Calculated properties

- monoclinic Cd<sub>2</sub>ZnO<sub>3</sub> (Cc), at 2.5 GPa: HSE06 cell volume per atom 14.4 Å^3/atom
- Rb2PdH6 (Fm-3m): LDA cell volume per atom 15.6 Å^3/atom
- orthorhombic GeSi<sub>2</sub> (Imma), -2% biaxial strain in the (001) plane: r2SCAN cell volume per atom 20.4 Å^3/atom
- Mo2Nb3N5 (P-6m2): PET-OMat-S (machine-learned potential) cell volume per atom 10.7 Å^3/atom